At the r²SCAN level, B2 Ca3 Rh7 [R-3m] shows a magnetization M of 0.00 μB/atom.